DFT results

[r2SCAN+rVV10] hydroxylated m-HfO₂(-111) slab with 2.3 singly coordinated and 2.3 bridge-bonded OH groups per nm² of surface, V atom (in C6H14O3V; bonded to 3 O, and to 2 O of the surface) of the adsorbed product of the step O-H* + VO(OiPr)3 → O-VO(OiPr)2* + iPrOH, adsorbate coverage of 0.76 per nm² (remark: the product may have lower forms): shortest V–O bond length = 1.59 Å, longest V–O bond length = 1.89 Å, closest V–O contact distance to the surface = 1.72 Å, max. V-O bond length (adsorbate-substrate) = 2.17 Å, Δz above the uppermost heavy atom of the adsorbate-free surface = 0.7 Å